HfTi2Ni2Si3 in Pm, neutral Ni-on-Ti antisite (9-fold site), 32-atom cell by r2SCAN+rVV10 → density of states N(E) averaged over approximately E_F ± 0.4 eV 0.729 states/eV per atom
ordered Zr0.2Ti0.8 in C2/m, substitutional tungsten impurity at the titanium site (W_Ti), 1 out of 24 by LDA → density of states N(E) averaged over approximately E_F ± 0.4 eV 1.608 states/eV per atom
AlCo2Zr2 in Immm, neutral vacant zirconium site (Va_Zr), simulation box of 30 atoms by GGA-PBEsol → density of states N(E) averaged over approximately E_F ± 0.4 eV 0.902 states/eV per atom
Al3Ca2Rh in R-3m, substitutional tantalum impurity at the calcium site (Ta_Ca), 1 out of 8 by r2SCAN+SOC → density of states N(E) averaged over approximately E_F ± 0.4 eV 0.519 states/eV per atom
Al12Mo2TaTi in I4/mmm by r²SCAN → density of states N(E) averaged over approximately E_F ± 0.4 eV 0.341 states/eV per atom
Ag3InZn3 in P6_3/m by HSE → density of states N(E) averaged over approximately E_F ± 0.4 eV 0.214 states/eV per atom
GeSi2Ti2V in Cmmm by HSE → density of states N(E) averaged over approximately E_F ± 0.4 eV 0.433 states/eV per atom
CrMn3MoV in I4/mmm by GGA-PBEsol → density of states N(E) averaged over approximately E_F ± 0.4 eV 1.317 states/eV per atom, spin polarisation of the electronic states near the Fermi level 12.80 %, maximum local spin moment 0.376 Bohr magnetons
N6Nb5Zr in R32 by r²SCAN → density of states N(E) averaged over approximately E_F ± 0.4 eV 0.283 states/eV per atom
ordered Ta0.5Nb0.5N in P3m1, substitutional titanium impurity at the niobium site (Ti_Nb) (site 4 of 4), 25% Ti doping by optB88-vdW → density of states N(E) averaged over approximately E_F ± 0.4 eV 0.252 states/eV per atom
Cr4SbSe8 in R-3m, Te substituting for Se (3-fold site), 1 in 16 by r2SCAN-L → density of states N(E) averaged over approximately E_F ± 0.4 eV 0.366 states/eV per atom, spin polarisation of the electronic states near the Fermi level 79.56 %, net spin magnetisation per cell 22.17 Bohr magnetons, maximum local spin moment 3.163 Bohr magnetons
Hf6C3N2O in P-1, neutral C vacancy (site 2 of 2), 36-atom cell by r2SCAN+D3(BJ)+SOC → density of states N(E) averaged over approximately E_F ± 0.4 eV 0.272 states/eV per atom
OZr3 in P6_322, substitutional zinc impurity at the zirconium site (Zn_Zr), 1 out of 18 by r²SCAN → density of states N(E) averaged over approximately E_F ± 0.4 eV 0.624 states/eV per atom
Nb3MoRu2 in P4/mmm, neutral Ru vacancy, 24-atom cell by SCAN → density of states N(E) averaged over approximately E_F ± 0.4 eV 0.659 states/eV per atom
Ge6Mn6Zr in P6/mmm, substitutional gallium impurity at the germanium site (Ga_Ge) (site 2 of 3), 16.7% Ga doping by HSEsol (remark: doubtful: the cell isn't fully relaxed) → density of states N(E) averaged over approximately E_F ± 0.4 eV 0.398 states/eV per atom, spin polarisation of the electronic states near the Fermi level -16.95 %, net spin magnetisation per cell 20.89 Bohr magnetons, maximum local spin moment 3.702 Bohr magnetons
C10PtTi15 in R3m by r²SCAN → density of states N(E) averaged over approximately E_F ± 0.4 eV 0.521 states/eV per atom
GdRu3B2 in P6/mmm, N substituting for B, 1 in 12 by HISS → density of states N(E) averaged over approximately E_F ± 0.4 eV 0.285 states/eV per atom, spin polarisation of the electronic states near the Fermi level 22.18 %, net spin magnetisation per cell 37.39 Bohr magnetons, maximum local spin moment 7.263 Bohr magnetons
orthorhombic CuO2Sr, substitutional rubidium impurity at the strontium site (Rb_Sr), 25% Rb doping by GGA-PBEsol → density of states N(E) averaged over approximately E_F ± 0.4 eV 0.205 states/eV per atom
AlIn2Zr3 in P4/mmm by HSE → density of states N(E) averaged over approximately E_F ± 0.4 eV 0.508 states/eV per atom
Cu5Ni2Pt in Pbam by TM → density of states N(E) averaged over approximately E_F ± 0.4 eV 0.807 states/eV per atom
Au2Nb in Cmcm by GGA-PBEsol → density of states N(E) averaged over approximately E_F ± 0.4 eV 0.634 states/eV per atom
Ca3Mg2Ga in C2/m, Al substituting for Ga, 1 in 6 by HSE → density of states N(E) averaged over approximately E_F ± 0.4 eV 0.581 states/eV per atom
Al2C4W3Zr3 in P-3m1, substitutional manganese impurity at the tungsten site (Mn_W) (6-fold site), 1 out of 12 by HSE → density of states N(E) averaged over approximately E_F ± 0.4 eV 0.272 states/eV per atom, spin polarisation of the electronic states near the Fermi level 2.01 %, net spin magnetisation per cell 2.055 Bohr magnetons, maximum local spin moment 3.309 Bohr magnetons
CMo6N3Ti2 in C2, neutral vacant nitrogen site (Va_N) (next to 6 Mo), simulation box of 36 atoms by r²SCAN → density of states N(E) averaged over approximately E_F ± 0.4 eV 0.487 states/eV per atom
AgPd4Sr in F-43m, neutral vacant palladium site (Va_Pd), simulation box of 24 atoms by r²SCAN → density of states N(E) averaged over approximately E_F ± 0.4 eV 0.617 states/eV per atom
GaY4Zn3 in R-3m, substitutional erbium impurity at the yttrium site (Er_Y) (next to 1 Ga and 7 Zn), 25% Er doping by HISS → density of states N(E) averaged over approximately E_F ± 0.4 eV 0.507 states/eV per atom, spin polarisation of the electronic states near the Fermi level 1.45 %, net spin magnetisation per cell 3.297 Bohr magnetons, maximum local spin moment 3.064 Bohr magnetons
ScPt2Zn in I4/mmm by r2SCAN+SOC → density of states N(E) averaged over approximately E_F ± 0.4 eV 0.311 states/eV per atom
AgAu3 in Cmmm, neutral interstitial silver (Ag_i), simulation box of 32 atoms by WC → density of states N(E) averaged over approximately E_F ± 0.4 eV 0.258 states/eV per atom
H4Na2Ni in I4/mmm by HSE → density of states N(E) averaged over approximately E_F ± 0.4 eV 0.130 states/eV per atom
fluorite-type In2Pt by WC → density of states N(E) averaged over approximately E_F ± 0.4 eV 0.359 states/eV per atom
CoIrZr2 in R-3m, neutral vacant iridium site (Va_Ir), simulation box of 32 atoms by GAM → density of states N(E) averaged over approximately E_F ± 0.4 eV 0.699 states/eV per atom, net spin magnetisation per cell 0.001 Bohr magnetons, maximum local spin moment 1.560 Bohr magnetons
AlCu2Ni in P4/mmm, substitutional germanium impurity at the aluminum site (Ge_Al), 1 out of 8 by HSE → density of states N(E) averaged over approximately E_F ± 0.4 eV 0.333 states/eV per atom